Computed values

Calculations on Ga-on-As substitution close to the Al2O3/In0.5Ga0.5As(001) interface, In0.5Ga0.5As cation-terminated ((2 Ga, 2 In)-coordinated site in In0.5Ga0.5As, d = 7.9 Å from interface 2, lower cation-terminated (001) face in contact with Al2O3) with HISS (remark: one site in one model; one charge is only metastable; the same calculation in HSE06 missed its lab check) yield a defect transition level (-1/-2) above EV of In0.5Ga0.5As of 0.93 eV.